First-principles data

DFT (r2SCAN) run on NaMgGa(SO4)3 (space group R3c) finished: number of 2p electrons per oxygen atom in filled states = 4.9, band center ε_2p − E_VBM of occupied O states = -3.10 eV
DFT (r2SCAN) run on Th6TcPb2 (space group P-62m) finished: number of 6d electrons per thorium atom in filled states = 2.9, occupied Th 6d band center relative to the Fermi level = -1.63 eV, number of 5f electrons per thorium atom in filled states = 0.4, occupied Th 5f band center relative to the Fermi level = -1.14 eV, number of 4d electrons per technetium atom in filled states = 6.2, occupied Tc 4d band center relative to the Fermi level = -1.95 eV
r2SCAN+rVV10 run on C4H4O2N2 (space group P21/c) finished: number of 2p electrons per nitrogen atom in filled states = 2.2, band center ε_2p − E_VBM of occupied N states = -7.25 eV
r2SCAN+rVV10 run on NaAgReCl6 (space group P-31c) finished: number of 4d electrons per silver atom in filled states = 9.9, band center ε_4d − E_VBM of occupied Ag states = -2.11 eV, number of 5d electrons per rhenium atom in filled states = 5.0, band center ε_5d − E_VBM of occupied Re states = -3.12 eV, number of 3p electrons per chlorine atom in filled states = 5.4, band center ε_3p − E_VBM of occupied Cl states = -3.08 eV